Calculated properties

Formula	Space group	System	Method	Remark	Result
AgHgRhF6	P-31c	-	r²SCAN	-	Vzz at the Hg nucleus 17.2 ×10²¹ V/m²; EFG asymmetry parameter η at the Hg site 0.00; abs(CQ) for Hg 161 MHz; max. NQR freq. (Hg) 80.4 MHz
C16H24Mn3N22O10	P-1	-	r2SCAN with spin–orbit coupling	-	magnetocrystalline anisotropy K 0.014 MJ/m³; magneto-crystalline anisotropy energy E_MCA 0.022 meV per magnetic atom
MnCo5	Cmmm	-	r2SCAN with spin–orbit coupling	-	orbital magnetic moment of manganese with spins along the b axis 0.019 Bohr magnetons; μ_orb of Mn (spins ∥ c) 0.016 Bohr magnetons
La2YAu2Zn2Si4	Immm	197Au Mössbauer spectrum	r²SCAN	-	Mössbauer quadrupole splitting of gold -1.28 mm/s; Vzz at the Au nucleus -11.9 ×10²¹ V/m²; EFG asymmetry parameter η at the Au site 0.32
BaMgIrGa2	P4/mmm	-	r²SCAN	-	Fermi-level density of states g(EF) in the presence of SOC 0.46 per eV per atom
Ca2Ir2Sb	C2/c	193Ir Mössbauer spectrum	r²SCAN	-	Mössbauer quadrupole splitting of iridium -3.69 mm/s; Vzz at the Ir nucleus -22.3 ×10²¹ V/m²; EFG asymmetry parameter η at the Ir site 0.67
CsHgSbTe3	Cmc2_1	-	r2SCAN+rVV10 shifted to the HSE06 gap	-	lowest photon energy with direct absorption coefficient α_dir ≥ 10 μm⁻¹ 1.88 eV
Ca2Co2RhIr2B4	Fmmm	-	r²SCAN	-	EFG asymmetry parameter η at the Rh site 0.50; Vzz at the Ir nucleus 24.0 ×10²¹ V/m²; EFG asymmetry parameter η at the Ir site 0.17
RhPdPt	Pmmn	-	r²SCAN	-	Vzz at the Pt nucleus 1.37 ×10²¹ V/m²; EFG asymmetry parameter η at the Pt site 0.05
Na3NpI7	Cm	-	HSE	-	calculated electronic band gap of a single layer 1.96 eV
MoFe14Ge	Cmmm	-	r2SCAN with spin–orbit coupling	-	μ_orb of Mo (spins ∥ c) 0.022 Bohr magnetons; orbital magnetic moment of molybdenum with spins along the b axis 0.007 Bohr magnetons
double perovskite Cs2AgAuCl6	I4/mmm	-	r2SCAN+rVV10	-	Vzz at the Au nucleus -4.67 ×10²¹ V/m²; EFG asymmetry parameter η at the Au site 0.00; abs(CQ) for Au 61.7 MHz; max. NQR freq. (Au) 30.9 MHz
Ag3NbSe2S2	Cmm2	Ag-on-Nb antisite defect	HSE	further charges may be stable	donor level (+/0) above Ev 0.12 eV
Cd3Se2S	Cc	-	r2SCAN+rVV10	-	S rms displacement from equilibrium along a, ⟨u_a²⟩^(1/2), at 298 K 0.125 Å; b-axis RMS displacement of S at 298 K 0.123 Å; √⟨u_c²⟩ of S at 298 K 0.124 Å
baddeleyite-type NbON	P2_1/c	C incorporated on the N sublattice, host decomposition products as atomic reservoirs	r2SCAN with HSE06 band edges	further charges may be stable	defect formation energy at the valence band maximum (q = +2) 0.19 eV
FrAuS2	Cmcm	197Au Mössbauer spectrum	r2SCAN+rVV10	-	Mössbauer quadrupole splitting of gold 2.54 mm/s; Vzz at the Au nucleus 23.0 ×10²¹ V/m²; EFG asymmetry parameter η at the Au site 0.51
hexagonal tungsten bronze-type AlF3	-	Ho incorporated on the Al sublattice, 8d site (0.25, 0.25, 0), growth conditions most favorable to the defect	r2SCAN with HSE06 band edges	-	formation energy with the Fermi level at midgap 1.71 eV
V3Rh2Ir	Cmmm	193Ir Mössbauer spectrum	r²SCAN	-	Mössbauer quadrupole splitting of iridium 1.35 mm/s; Vzz at the Ir nucleus 8.60 ×10²¹ V/m²; EFG asymmetry parameter η at the Ir site 0.31
Sr2V2O7	C2/m	at 300 K	r²SCAN	-	median free path ℓ of the phonons that carry heat 8.3 nm; median lifetime of heat-carrying phonons 3.1 ps
PaOBr	P2/m	-	HSE	-	calculated smallest direct gap 1.06 eV
Na2Zn(PO4)(OH)	P21/c	at 300 K	r²SCAN	-	frequency ω at which the normalized cumulative κL of 100 nm grains reaches 50% 49 cm⁻¹
NbMnCoPt	Pmmm	-	r²SCAN	-	Vzz at the Pt nucleus -0.15 ×10²¹ V/m²; EFG asymmetry parameter η at the Pt site 0.32
Bi3InMo2O12	C2/c	O vacancy, 8f (0.1, 0.04, 0.72)	HSE	further charges may be stable	transition level (2+/0) below Ec 0.78 eV
Fe7GaAl4	P-3m1	-	r²SCAN	-	ωp 5.37 eV; vF,rms 5.42 ×10⁵ m/s; figure of merit ρ0λ 12.4 ×10⁻¹⁶ Ω m²; lowest plasma frequency ωp 4.63 eV; plasma frequency along the direction where it is highest 5.71 eV; ρ × λ (best axis) 11.2 ×10⁻¹⁶ Ω m²
Ca2RhPt2	Immm	-	r²SCAN	-	EFG asymmetry parameter η at the Rh site 0.55
Hf2NbCo	P4/mmm	-	r2SCAN with spin–orbit coupling	-	μ_orb of Hf (spins ∥ c) -0.011 Bohr magnetons; μ_orb of Nb (spins ∥ c) -0.012 Bohr magnetons; orbital moment per Hf atom (M ∥ a) -0.008 Bohr magnetons; orbital moment per Nb atom (M ∥ a) -0.009 Bohr magnetons; orbital moment per Co atom (M ∥ a) 0.068 Bohr magnetons
La2Ir3Si	R-3m	-	r²SCAN	-	abs(CQ) for Ir 414 MHz; max. NQR freq. (Ir) 223 MHz; Vzz at the Si nucleus -0.34 ×10²¹ V/m²
MgTi2FeIr2Ga2	P-4m2	-	r2SCAN with spin–orbit coupling	-	magnetocrystalline anisotropy K 0.50 MJ/m³; magneto-crystalline anisotropy energy E_MCA 0.36 meV per magnetic atom
K2AmTeO6	Fm-3m	-	r²SCAN	-	volume per atom 14.2 A^3/atom
LiAlSi2O6	C2/c	at 300 K	r²SCAN	-	percentage of the inverse lifetime of heat-carrying phonons due to four-phonon collisions 18
pyrochlore Y2Ti2O7	-	r2SCAN-optimized structure	G0W0 and the Bethe-Salpeter equation, for the lowest exciton, which may be dark or indirect	-	calculated optical bandgap 4.18 eV
Ba2AuIn4Ga3	P-4m2	197Au Mössbauer spectrum	r²SCAN	-	Mössbauer quadrupole splitting of gold -1.15 mm/s; Vzz at the Au nucleus -10.8 ×10²¹ V/m²; EFG asymmetry parameter η at the Au site 0.00